{"compound": "WSeTe", "space_group": "P3m1", "system": "on the lattice of PtSeTe", "method": "rev-vdW-DF2", "calculated electronic band gap [eV]": 0.0}
{"compound": "HgMg4Se2Te3", "space_group": "R3m, #160", "system": "+0.8% axial strain in the [11-20] direction", "method": "MACE-MPA-0+D3(BJ) (machine-learned potential)", "mean atomic volume [Å^3/atom]": 31}
{"compound": "Pd2Rh2Cu", "space_group": "Cmcm, #63", "method": "PBEsol", "calculated electronic band gap [eV]": 0.0}
{"compound": "Ag2SnBiTe4", "space_group": "Imma, #74", "system": "Imma-ordered, unlike-pair fraction 62%", "method": "WC", "calculated electronic band gap [eV]": 0.0}